Calculated properties

PET-OMAD-S (machine-learned potential) run on tetragonal Pb4Ag3AuBa2 (No. 115) (remark: without LO-TO splitting) finished: highest Γ-point phonon frequency = 143 cm^-1
r²SCAN run on tetragonal Al2Ru (No. 139), under uniaxial strain of +1% in the [001] direction finished: cell parameter a = 3.113 Å, lattice parameter c = 8.523 Å, ρ = 6.233 g/cc, average distance from each atom to its closest neighbor = 2.583 Å, shortest center-to-vertex distance in the Al coordination polyhedron = 2.583 Å, d_max from Al to its first coordination shell = 3.113 Å [measured: unstrained Al2Ru (Fddd): density = 6.206 g/cm³ (X-ray)]
r²SCAN run on rhombohedral Cu5PtCo (No. 160), constrained to the CoPtNi5 lattice finished: magnetic moment = 0.25 μB/atom
SOGGA run on monoclinic In2Au3Ag3 (No. 5) (remark: doubtful) finished: mean density of states in a window of roughly ±0.4 eV centred on E_F = 0.321 states/eV per atom
PET-MAD-S 1.6 (machine-learned potential) run on orthorhombic Sc3Ga2InN6 (No. 38), -2% (001) biaxial strain finished: total energy per atom referenced to zero strain = 8.015 meV per atom, avg. in-plane stress (+ = tension) = -5.100 GPa
rev-vdW-DF2 run on trigonal PtSnZrS6 (No. 156), -0.5% (0001) biaxial strain finished: average volume per atom = 21.1 Å^3/atom
OFR2 run on ZrTiCo2 (Fm-3m) finished: calculated electronic band gap = 0.00 eV
HSE06 run on tetragonal Y2HoO4I (No. 123), constrained to the HoBi2O4I lattice finished: magnetic moment = 0.50 μB/atom